Calculated properties

| crystal | space group | functional | result |
|---|---|---|---|
| WFeB3 | Cmcm, No. 63 | r2SCAN | B–B nearest-neighbor distance 1.76 Å; Fe–B nearest-neighbor distance 2.07 Å; W–B nearest-neighbor distance 2.34 Å |
| Y3RhPt2GaSn2 | Amm2, No. 38 | r2SCAN | ε_1 at 633 nm 11; imaginary relative permittivity (2nk) at 633 nm 17 |
| Ba2TiTaO6 | Immm | r²SCAN+U | average net Bader charge per Ba atom 1.58 e; average net Bader charge per Ti atom 2.09 e; average net Bader charge per Ta atom 2.94 e; average net Bader charge per O atom -1.36 e |
| Cu11Ga3 | Amm2 | r2SCAN | Cu–Cu nearest-neighbor distance 2.55 Å; Cu–Ga nearest-neighbor distance 2.55 Å |
| Ca2RhPt3As4 | P-4m2, No. 115 | r2SCAN | E_form -0.79 eV/atom |
| Sr2BiTaO6 | P4mm, No. 99 | HSE06 | theoretical E_g 3.04 eV |
| Li3MgRh2O6 | C2/m, No. 12 | r2SCAN | net spin moment 0.00 μB/atom |
| Nb2Rh3Pd3 | Pmmm, No. 47 | r2SCAN | ε_1 at 633 nm 7.8; imaginary relative permittivity (2nk) at 633 nm 44 |
| PdSO3 | P21/m | r²SCAN+rVV10 | electric field gradient V_zz at S -9.05 ×10²¹ V/m²; EFG asymmetry parameter η at the S site 0.02; absolute value of eQV_zz/h at the sulfur nucleus 15.2 MHz; highest S NQR frequency 7.60 MHz |
| Zr4MnIr3 | I4/mmm, No. 139 | r²SCAN + SOC | magnetocrystalline anisotropy K 1.67 MJ/m³; magnetic anisotropy energy (MAE) 1.5 meV per magnetic atom; anisotropy field 16 T; magnetic hardness parameter κ 5.69; theoretical (BH)_max 13 kJ/m³; spin-only magnetisation 0.25 T |
| BaRh2Sb | R-3m, No. 166 | r²SCAN+rVV10 | wavelength of the reflectance dip 480 nm; reflectance at the dip 41 % |
| RbH5 | C2/m | r2SCAN | E_form -0.03 eV/atom |